r2SCAN run on CuAl2-type Ta2Ni, germanium incorporated on the nickel sublattice, on 1 of 8 sublattice sites finished: near-Fermi-level density of states (DOS, window half-width ≈ 0.4 eV) = 0.798 states/eV per atom
PBEsol run on Cd5HgTe6 [P1], bismuth incorporated on the cadmium sublattice (site 4 of 5), on 1 of 10 sublattice sites (remark: doubtful) finished: energy of substitution = 1.80 eV
MS1 run on CrBO4 [I-4], (100) face, slab thickness = 4.6 Å finished: net magnetic moment μ = 0.17 μ_B/atom
HSE06 run on Li5RuO4 [C2/m] finished: ΔEf = -1.78 eV atom⁻¹
r2SCAN+rVV10 run on MoCoPt14 [P4/mmm], neutral Pt vacancy (site 4 of 5), 32-atom cell, from the pure elements (remark: doubtful: it includes the strain energy of another functional's geometry) finished: E_f = 1.62 eV
MACE-MPA-0 (machine-learned potential) run on Ti3Fe2Pd [P4/mmm] finished: elastic stiffness constant C44 = 60.86 GPa, ν_VRH = 0.352, longitudinal sound velocity vl (polycrystalline) = 5.400 km/s, speed of sound (shear waves, polycrystal) = 2.582 km/s, Debye temperature from elastic constants = 359.9 K
SOGGA run on FrSrF3 [Pm-3m], neutral Sr vacancy, 35-atom cell finished: net spin magnetic moment per cell = 2 μ_B, largest on-site spin moment = 0.198 μ_B
PET-MAD-S 1.6 (machine-learned potential) run on SnGe2Si4C3 [Cm] finished: ΔEf = 0.31 eV atom⁻¹
HSE06 run on ZrFe4Si2 [P42/mnm] finished: net magnetic moment μ = 1.47 μ_B/atom
AM05 run on Zr3Ta2C5 [C2/m], (100) face, slab thickness = 18.7 Å (remark: doubtful: it includes the strain energy of another functional's geometry) finished: surface energy per unit area = 4.36 J/m^2
PBEsol run on Ni18Al4GaSi [I4/mmm] finished: ΔEf = -0.44 eV atom⁻¹
r2SCAN run on WMo2VTe8 [P1], neutral Te-on-Mo antisite (site 2 of 2), 24-atom cell, from the pure elements (remark: doubtful: it includes the strain energy of another functional's geometry) finished: E_f = 2.77 eV
HSE06 run on Y4CTe2 [C2/m], (001) face, slab thickness = 21.8 Å finished: near-Fermi-level density of states (DOS, window half-width ≈ 0.2 eV) = 0.396 states/eV per atom
HSE06 run on β-B3Si, vanadium incorporated on the silicon sublattice (site 1 of 2), on 1 of 8 sublattice sites finished: lattice constant a = 8.348 Å, lattice parameter b = 12.63 Å, cell parameter along the c axis = 6.203 Å, average distance from the dopant site to its 2 nearest neighbors = 2.058 Å, change in average atomic volume = 0.998 %
OFR2 run on Ir6CoGa5 [Immm], neutral missing iridium atom (8-fold site), 24-site supercell, all Δμ = 0 relative to the elemental phases (remark: doubtful: it includes the strain energy of another functional's geometry) finished: E_f = 0.51 eV
r2SCAN run on Ca2MgO3 [Immm], (001) face, slab thickness = 19.5 Å finished: electron affinity = 0.97 eV
HSE06 run on strontium yttrium oxide (SrY2O4) [Cmcm], sodium incorporated on the strontium sublattice, on 1 of 4 sublattice sites (remark: doubtful: it includes the strain energy of another functional's geometry) finished: energy of substitution = 5.29 eV
PBEsol run on gallium tantalate (GaTaO4) [C2/m], (110) face, slab thickness = 7.2 Å finished: electron affinity = 3.39 eV
vdW-DF-cx run on Al3BN2P2 [P3m1], (11-20) face, slab thickness = 8.2 Å finished: calculated minimum direct band gap = 1.133 eV
EAM (force field) run on AuCu3Al2 [I41/amd] finished: Hill-averaged shear modulus GH = 33.16 GPa, polycrystalline Young's modulus (Hill) = 90.36 GPa, elastic stiffness constant C11 = 135.6 GPa, elastic stiffness constant C12 = 96.95 GPa, elastic stiffness constant C13 = 97.91 GPa, elastic stiffness constant C33 = 130.7 GPa
vdW-DF-C09 run on VFe2Pt2, (001)-oriented slab, ~8 Å thick ({110} of the parent tetragonal lattice), outermost Pt replaced by Ni (remark: doubtful) finished: near-Fermi-level density of states (DOS, window half-width ≈ 0.2 eV) = 1.250 states/eV per atom, electron spin polarization in an energy window around EF = -34.10 %, largest on-site spin moment = 2.617 μ_B
RS-DDH run on Rb2As3 [Fmmm], neutral oxygen interstitial, 30-site supercell finished: calculated largest spacing between adjacent energy levels near the Fermi level = 1.011 eV, calculated energy gap between occupied and unoccupied states = 1.011 eV
r2SCAN run on Ba3Sr [Cmcm], neutral Ba vacancy (next to 8 Ba), 32-atom cell finished: mean outward displacement of first-shell atoms from the defect site = -0.186 Å, largest displacement magnitude among host-lattice atoms = 0.251 Å
r2SCAN run on ordered Mg2.5Zn0.5Ag [Pbam] finished: lattice constant a = 5.863 Å, lattice parameter b = 11.27 Å, cell parameter along the c axis = 4.557 Å
r2SCAN+rVV10 run on Fe4PtNi3 [P4/mmm], palladium incorporated on the nickel sublattice (site 1 of 3), on 1 of 12 sublattice sites finished: energy of substitution = 0.11 eV
PBEsol+DMFT run on BaNiSi [P4/nmm] finished: maximum long-time d-shell magnetic moment in the paramagnetic phase = 0.059 μ_B, maximum short-time (τ = 0) d-shell moment = 0.980 μ_B, quasiparticle mass renormalization = 1.100
r2SCAN+SOC run on Sc8As4S3 [C2/m], neutral missing scandium atom (next to 2 As and 3 S), 30-site supercell, all Δμ = 0 relative to the elemental phases finished: E_f = 2.20 eV
r2SCAN run on Pt5PdGe2Si [Amm2], (010) surface, 11.4 Å film finished: near-Fermi-level density of states (DOS, window half-width ≈ 0.2 eV) = 0.325 states/eV per atom
HSE06 run on PtIn2 [Fm-3m], (311) face, slab thickness = 7.7 Å finished: work function = 4.37 eV
LDA run on InGaNAs [Pmc21], (110) face, slab thickness = 9.9 Å finished: electron affinity = 4.71 eV
PET-MAD-S 1.6 (machine-learned potential) run on Mg2Zn3S4Se [I-4m2] finished: compression modulus = 65 GPa
PBEsol run on ordered Ba0.25Ca0.75Al2 [P3m1], hafnium incorporated on the calcium sublattice (next to 12 Al, 3 Ba and 1 Ca), on 1 of 9 sublattice sites finished: near-Fermi-level density of states (DOS, window half-width ≈ 0.4 eV) = 0.507 states/eV per atom